Simulation summary

Ga2In5AsSb6 (P1), neutral In on the Ga site (next to 2 As and 2 Sb), supercell size: 28 atoms, reference: pure elements | HSE06 hybrid DFT (remark: doubtful: it includes the strain energy of another functional's geometry) | formation energy -0.2 eV
A-type Pm2O3, neutral O-site vacancy (6-fold site), 30-atom supercell, O-rich conditions | DFT (PBEsol) | formation energy 6.3 eV
Zn2Hg3BeTe6 (Cm), neutral Zn-site vacancy (site 2 of 2), supercell size: 36 atoms, reference: pure elements | PET-OMat-S+D3(BJ) (machine-learned potential) | formation energy 1.5 eV
TiPtAl (P63/mmc), neutral Pt vacancy, 36-atom cell, from the pure elements | HSE06 hybrid DFT (remark: doubtful: it includes the strain energy of another functional's geometry) | formation energy 3.5 eV
SnPbLi2S2Se2 (C2), neutral interstitial H, supercell size: 32 atoms, reference: pure elements | r2SCAN meta-GGA | formation energy 1.6 eV
Rh2IrHf (P4/mmm), neutral Hf-site vacancy, supercell size: 32 atoms, reference: pure elements | r2SCAN meta-GGA | formation energy 6.0 eV
ZrHf3C3N (Cm), neutral N-site vacancy (next to 3 Hf and 3 Zr), supercell size: 48 atoms, reference: pure elements | DFT (PBEsol) (remark: doubtful: it relaxed to a cell whose proportions differ from the given one's by over 8%) | formation energy 3.2 eV
AlZn (P4/nmm), neutral interstitial O, 32-atom supercell, Al-rich conditions | HSE06 hybrid DFT (remark: doubtful: it includes the strain energy of another functional's geometry) | formation energy -3.3 eV
ZnWNb14 (P4/mmm), neutral interstitial H, supercell size: 32 atoms, reference: pure elements | DFT (PBEsol) | formation energy -0.5 eV
IrTiO4 (Pmn2_1), neutral O-site vacancy (next to 2 Ir and 1 Ti), supercell size: 48 atoms, reference: pure elements | DFT (PBEsol) | formation energy 3.5 eV
In4AlPAs4 (Cm), neutral As vacancy (site 4 of 4), 30-atom cell, from the pure elements | MACE-MPA-0 (machine-learned potential) | formation energy 2.2 eV
SnGeSi8 (P1), neutral native Si interstitial, supercell size: 30 atoms, reference: pure elements | DFT-LDA (remark: doubtful: it includes the strain energy of another functional's geometry) | formation energy 3.1 eV
Hf2ScCaN4 (Imma), neutral Hf-site vacancy (site 2 of 2), supercell size: 32 atoms, reference: pure elements | PET-OMat-S (machine-learned potential) | formation energy 6.9 eV
Ca6GeO8 (Fm-3m), neutral Ge on the Ca site, supercell size: 30 atoms, reference: pure elements | AM05 (remark: doubtful: it includes the strain energy of another functional's geometry) | formation energy 4.7 eV
Sc5Se4S (Immm), neutral Se-site vacancy (site 2 of 2), supercell size: 30 atoms, reference: pure elements | HSE06 hybrid DFT (remark: doubtful: it includes the strain energy of another functional's geometry) | formation energy 3.8 eV
Cd5PbS2Se4 (Cm), neutral S-site vacancy (3-fold site), supercell size: 36 atoms, reference: pure elements | SG4 (remark: doubtful: it includes the strain energy of another functional's geometry) | formation energy 2.3 eV
ZnPt6Sb (P4/mmm), neutral Pt-site vacancy (next to 8 Pt, 2 Sb and 2 Zn), supercell size: 32 atoms, reference: pure elements | r2SCAN meta-GGA | formation energy 0.8 eV
ZrMn6AlSn5 (P-6m2), neutral Zr-on-Sn antisite (site 1 of 4), 39-atom cell, from the pure elements | r2SCAN meta-GGA (remark: doubtful: it includes the strain energy of another functional's geometry) | formation energy -0.3 eV
PdIr2Zr (P4/mmm), neutral Ir on the Zr site, supercell size: 32 atoms, reference: pure elements | MACE-MPA-0 (machine-learned potential) | formation energy 3.9 eV
MnS2 (Pm), neutral S interstitial, 24-atom cell, Mn-rich | rVV10 | formation energy 2.7 eV
ZnCaSrPAs (Cmc2_1), neutral Zn on the P site, supercell size: 30 atoms, reference: pure elements | BEEF-vdW (remark: doubtful: it includes the strain energy of another functional's geometry) | formation energy 3.2 eV
CoIrW2 (P4/mmm), neutral Co-site vacancy, supercell size: 32 atoms, reference: pure elements | SOGGA11 (remark: doubtful: it includes the strain energy of another functional's geometry) | formation energy 2.5 eV
Al2Ga4P3Sb3 (Pm), neutral Ga on the Sb site (next to 1 Al and 3 Ga), supercell size: 24 atoms, reference: pure elements | r2SCAN meta-GGA (remark: doubtful) | formation energy 1.0 eV
CrW2TaN4 (P1), neutral W-site vacancy (site 1 of 2), supercell size: 32 atoms, reference: pure elements | r2SCAN meta-GGA (remark: doubtful: it includes the strain energy of another functional's geometry) | formation energy 0.3 eV
clinopyroxene CoGeO3, neutral Ge on the Co site (site 2 of 2), supercell size: 40 atoms, reference: pure elements | HSE06 hybrid DFT | formation energy 2.3 eV
AgAuHf (I4mm), neutral Hf-site vacancy, supercell size: 27 atoms, reference: pure elements | r2SCAN+rVV10 | formation energy 1.0 eV
Y2TeSe (P4mm), neutral Se on the Te site, supercell size: 32 atoms, reference: pure elements | r2SCAN+SOC (remark: doubtful: it includes the strain energy of another functional's geometry) | formation energy -1.0 eV
Ni3Pt3Ti2 (Pmmm), neutral Ti on the Pt site (next to 6 Ni, 2 Pt and 4 Ti), supercell size: 32 atoms, reference: pure elements | AM05 (remark: doubtful: it includes the strain energy of another functional's geometry) | formation energy 1.4 eV
AlBaGe (P-6m2), neutral Ba-site vacancy, supercell size: 24 atoms, reference: pure elements | PET-MAD-S 1.6 (machine-learned potential) | formation energy 2.7 eV
PdNi7Ge2Si6 (Pm), neutral Ge interstitial, 32-atom cell, from the pure elements | DFT (PBEsol) | formation energy 3.6 eV
Al3CuRu (I4mm), neutral Cu-site vacancy, supercell size: 25 atoms, reference: pure elements | r2SCAN meta-GGA | formation energy 0.8 eV
Al2Cu2Ni (R3m), neutral Al-site vacancy (next to 6 Al and 6 Cu), supercell size: 35 atoms, reference: pure elements | PET-MAD-S 1.6 (machine-learned potential) | formation energy 0.9 eV